Calculated properties

Q: What does r2SCAN on r2SCAN+rVV10 geometries give for a Sn atom (in C4H13N2OSn; bonded to O and 2 N, and to O of the surface) of the adsorbed product of the step O-Sn(NMe2)3* + H2O → O-Sn(NMe2)2(OH)* + HNMe2 (earlier: Sn(NMe2)4 binds at O-H and loses NMe2 as HNMe2) on α-cristobalite SiO2(101) surface with 4.9 single silanol groups per nm² (coverage 0.61 per nm²) (remark: the product may have lower forms)?
A: The Bader charge of Sn (ground state) is 2.24 e, the Bader charge of Sn (with the core hole, counting its charge) is 2.48 e and the adsorbate's gain of Bader electrons with the core hole (which overstates the charge transfer) is 0.18.

Q: What does DFT-r2SCAN give for fluorine substituting for oxygen in rutile stannic oxide (charge +1)?
A: The Bader charge of Sn (mean over 3 atoms 2.2 Å from the defect's centre) is 2.58 e, the Bader charge of O (one atom 2.6 Å from the defect's centre) is -1.27 e, the Bader charge of O (mean over 8 atoms 2.9 Å from the defect's centre) is -1.28 e, the Bader charge of O (mean over 2 atoms 3.2 Å from the defect's centre) is -1.28 e and the Bader charge of O (one atom 3.4 Å from the defect's centre) is -1.28 e.